* tetragonal NpP4S12 (1 0 1) surface (I4_1/a), 2 S termination above S and P, from the bulk band edges: hybrid DFT (HSE06) conduction band minimum below the vacuum level 5.02 eV
* monoclinic Cr2MnSe4 (2 0 -1) surface (C2/m), Se termination above Cr, Se and Mn, from the bulk band edges: hybrid DFT (HSE06) conduction band minimum below the vacuum level 4.51 eV
* rhombohedral ScAuO2 (01-15) surface (R-3m), half a layer of Au termination above O, from the bulk band edges: DFT (r2SCAN) conduction band minimum below the vacuum level 2.59 eV
* orthorhombic AlBi3O6 (1 1 0) surface (Cmc2_1), O termination above Bi, O and Al, from the bulk band edges: DFT (r2SCAN) conduction band minimum below the vacuum level 2.70 eV
* MgSn5Te6 (C2/m), (131) surface, ending in Te over MgSn5Te4, from the bulk band edges: hybrid DFT (HSE06) conduction band minimum below the vacuum level 3.70 eV
* wolframite-type InVO4 (P2/c), (001) surface, ending in O over O, from the bulk band edges: DFT (r2SCAN) conduction band minimum below the vacuum level 6.52 eV
* trigonal GaGeAsS (0001) surface (P3m1), S termination above Ga, from the bulk band edges: r2SCAN+rVV10 conduction band minimum below the vacuum level 3.85 eV
* Sr5As2OS (P4/mmm), (101) surface, ending in half a plane of Sr2O over Sr, from the bulk band edges: hybrid DFT (HSE06) conduction band minimum below the vacuum level 0.66 eV
* orthorhombic AgTeO5N (1 1 0) surface (Pbcn), Ag termination above 2 O, from the bulk band edges: DFT (r2SCAN) conduction band minimum below the vacuum level 3.93 eV
* trigonal ZnCdTe2 (10-10) surface (P3m1), CdTe termination above ZnTe, from the bulk band edges: r2SCAN+rVV10 conduction band minimum below the vacuum level 4.04 eV
* hexagonal InScS2 (0001) surface (P6_3/mmc), half a layer of In termination above S, from the bulk band edges: DFT (r2SCAN) conduction band minimum below the vacuum level 3.53 eV
* triclinic Ba7FeB6O18 (1 0 0) surface (P-1), Ba termination above 2 O, from the bulk band edges: hybrid DFT (HSE06) conduction band minimum below the vacuum level 3.57 eV